Simulation summary

RPBE gives trigonal Ni$_2$Fe$_7$ (01$\bar{1}$3) (P$\bar{3}$m1, #164) an adsorption energy of C by RPBE of 1.36 eV.
RPBE gives hexagonal SnAl$_3$In$_2$Ba$_5$ (0001) (P$\bar{6}$m2, #187) an adsorption energy of C by RPBE of 3.61 eV.
RPBE gives orthorhombic Zn$_2$PtCa (011) (Pnma, #62) an adsorption energy of C by RPBE of 3.23 eV.
RPBE predicts that a (101) slab of tetragonal iron digermanide (FeGe$_2$) (I4/mcm, #140) (slab: large) has an adsorption energy of C by RPBE of 3.59 eV, an adsorption energy of O by RPBE of 0.62 eV and an adsorption energy of C less that of O by RPBE of 2.97 eV.
RPBE predicts that tetragonal AlZn$_2$CaSi (112) (I4mm, #107) has an adsorption energy of C by RPBE of 2.81 eV.
RPBE gives a (10$\bar{1}$1) slab of hexagonal niobium monophosphide (NbP) (P$\bar{6}$m2, #187) an adsorption energy of C by RPBE of 2.13 eV.
RPBE predicts that the (01-11) surface of Ir2Al3 (P-3m1) has an adsorption energy of C by RPBE of 2.745 eV, an adsorption energy of CH3 by RPBE of 0.72 eV and an adsorption energy of C less that of CH3 by RPBE of 2.02 eV.
RPBE gives trigonal Al$_2$Fe$_3$V (10$\bar{1}$2) (P$\bar{3}$m1, #164) an adsorption energy of C by RPBE of 1.01 eV, an adsorption energy of O by RPBE of -1.33 eV and an adsorption energy of C less that of O by RPBE of 2.34 eV.